According to HSE06-D3(BJ)//r2SCAN+rVV10, the etch step F2(g) → F (on 1 Al) + F (on 1 O) (F2 breaking its F-F bond) on pristine α-Al2O3(0001) (1.37 nm² cell) has a computed energy gap Eg of the thin slab with its surface states prior to the reaction of 6.16 eV, a HOMO level of the slab before the etch step (E_vac = 0) of -7.43 eV, a slab LUMO energy vs. vacuum before the reaction step of -1.28 eV and a computed electronic gap of the thin slab model with surface-bound products, counting surface states of 4.72 eV.

At the optB88-vdW//PBE0-D3(BJ) level, the gas-phase reaction Al(C2H5)2(acac) → AlH(C2H5)(acac) + C2H4 (acac: acetylacetonate) (remark: not checked against measurements) shows a ΔHr(T = 298 K) of 112.7 kJ/mol.

At the rev-vdW-DF2 level, cyclo[CH(SiI)CHCHCHCH] adsorbed on Ni/Si-terminated NiSi(111) shows a d_min(Si–Ni), adsorbate Si to surface Ni of 2.26 angstrom, a shortest Si_ads–Si_surf distance of 2.40 angstrom, a d_min(C–Ni), adsorbate C to surface Ni of 2.09 angstrom, a d_min(C–Si), adsorbate C to surface Si of 1.92 angstrom, an internal I-Si bond length of the adsorbate of 2.49 angstrom and an internal Si-C bond length of the adsorbate of 1.94 angstrom.

At the LAK on r2SCAN geometries level, an O atom (bonded to 1 In, 1 Ga and 2 Zn; 3.96 Å from the defect) at an O vacancy (charge +2; the missing O was bonded to 1 In, 1 Ga and 2 Zn; nearest metals Zn at 1.7 Å, In at 2.3 Å, Ga at 2.5 Å, Zn at 3.1 Å and Zn at 3.3 Å) in amorphous mixed oxide of indium, gallium and zinc in the atomic proportions 1:1:2 (remark: such values missed their lab check; a learned potential made the glass; includes a lasting rearrangement of the glass) shows a nuclear quadrupole coupling constant C_Q of ¹⁷O of 2.48 MHz.

At the r2SCAN+rVV10 level, a shorted capacitor of wurtzite Al0.67Sc0.33N (0001) on Pt(111) and under Ti-ended TiN(111) (8 cation planes thick, ordered alloy with zigzag chains of the rarer cation, fcc Pt and rock-salt TiN strained to fit the film, abrupt single-domain model, polarized away from the top interface, planes counted from the interface that the polarization points away from) (remark: not checked against measurements; the top electrode is strained by up to 5.6%) shows a mean net Bader charge on the cations of cation layer 1 of 2.15 e, a mean net Bader charge on the cations of cation layer 2 of 2.23 e, a mean net Bader charge on the cations of cation layer 3 of 2.23 e, a mean net Bader charge on the cations of cation layer 4 of 2.23 e, a mean net Bader charge on the cations of cation layer 5 of 2.23 e and a mean net Bader charge on the cations of cation layer 6 of 2.23 e.

At the HSE06 ΔSCF level, an O atom (bonded to 1 C at 1.21 Å; bonded to the added C; 3.4 Å into the amorphous SiO2 from the interface at the C face (000-1) of 4H-SiC) at interstitial C (charge 0; 2.2 Å into the amorphous SiO2 from the interface at the C face (000-1) of 4H-SiC) in a stack of SiO2/4H-SiC stack with (0001) and (000-1) interfaces (remark: atoms' shifts narrowly missed their lab check; one small model of the interface; atoms move off their sites) shows an oxygen 1s binding energy minus its average over the interior of the amorphous SiO2 lacking the defect of -0.84 eV.

At the scalar-relativistic r2SCAN level, an isolated neutral Cr–Pt atom pair (lowest electronic state found, spin-unrestricted) shows a 2M_S at R = 0.3 Å of 2, a 2M_S at R = 0.35 Å of 2, a 2M_S at R = 0.4 Å of 2, a 2M_S at R = 0.45 Å of 2, a 2M_S at R = 0.5 Å of 2 and a 2M_S at R = 0.6 Å of 4.

According to rev-vdW-DF2, the band of the Si-Si stretch of SiH bonded to two Cl and Si (mixed with the motion of the slab's own bonds; symmetric Si-Cl stretch of Cl bonded to Si; one mode per cell) at the reacting site after the step SiH2Cl2(g) → SiHCl2* + H* (at the two atoms of one dimer (bare Si and bare Si)) on adsorbate-free Si(001)-(2x1) (2.4 nm² cell) (remark: the product may have lower forms) has a vibrational frequency in the harmonic approximation of 432 cm-1.

According to transition-state theory on HSE06-D3(BJ)//r2SCAN+rVV10, Mo(CO)6 adsorbed on AlN(0001), with NH2 on three in four of the top Al atoms and NH3 on the rest (1.00 nm² cell) (remark: not checked against measurements; the polar slab has an unscreened field) has a lg(k_des/s⁻¹), molecular desorption, T = 150 °C of 12.2.

At the r2SCAN level, an O atom (bonded to 2 In, 1 Ga and 1 Zn; 2.77 Å from the defect) at interstitial H (charge -1; as H on metal; nearest metals In at 1.7 Å, Zn at 2.5 Å, Ga at 2.7 Å, Ga at 2.7 Å and Ga at 3.6 Å) in amorphous InGaZnO4 (cooled at 3 K/ps) (remark: such values missed their lab check; a learned potential made the glass; usually not the lowest form at this charge; includes a lasting rearrangement of the glass) shows a nuclear quadrupole coupling constant C_Q of ¹⁷O of 1.05 MHz and an EFG asymmetry parameter η of 0.70.

At the r2SCAN level, an O atom (bonded to 1 In and 2 Zn; 2.59 Å from the defect) at interstitial H (charge -1; as H on metal; nearest metals Zn at 1.7 Å, Zn at 1.8 Å, In at 2.1 Å, Zn at 3.1 Å and Zn at 3.7 Å) in amorphous In-Zn oxide (In:Zn = 1:2) (remark: not checked against measurements; a learned potential made the glass; usually not the lowest form at this charge; without the cell's charged background, about 0.2 eV higher per unit of positive charge; with the core hole its sign may differ) shows an O 1s binding energy shift without final-state effects, relative to the O average in the defect-free film of -0.21 eV and an initial-state O 1s core-level binding energy shift relative to the same atom in the defect-free structure of -0.41 eV.

At the r2SCAN+rVV10 with HSE06 band edges level, an aluminum interstitial defect in rhombohedral Bi3SbTe6 (space group R-3m) (an ordered alloy) (remark: a lower state may be missing; a further charge may be stable; this method missed its lab check) shows a max. stable charge state q of 3 e and a minimum stable charge q_min of 1 e.